DFT (PBEsol) predicts that nitrogen at the oxygen position (site 1 of 4) in BeCu$_3$O$_4$ [P3m1] (N doping level: 25%) has a density of states within about 0.4 eV of the Fermi energy of 0.608 states/eV per atom. GW (G0W0@PBE) predicts that ordered Ga$_{0.5}$Al$_{0.5}$N [Pmn2$_1$] has a calculated band gap E$_g$ of 4.37 eV. DFT (r2SCAN) predicts that A15 Nb$_3$Ge [Pm$\bar{3}$n] (remark: doubtful) has a density of states within about 0.4 eV of the Fermi energy of 0.983 states/eV per atom. DFT (PBE) gives the (11-20) surface of CdHg2S3 [P3m1] (8.5 Å film) an E$_{surf}$ of 0.21 J m-2.